Computed values

simple cubic P was studied in optB88-vdW, where its computed VBM–CBM gap equals 0.00 eV. Experiment gives P (black phosphorus, Cmce) a band gap of 0.3 eV (direct).
Within HSE06, Ir3Co2 (Cmmm) is found to have a computed VBM–CBM gap of 0.00 eV.
RuSe4 (C2/m) was studied in r2SCAN+rVV10, where its volume equals 21.2 Å³ per atom.
Within PET-OMat-S (machine-learned potential), Ni3B2 (Immm) (+2% uniaxial strain along [001]) is found to have a volume of 8.6 Å³ per atom.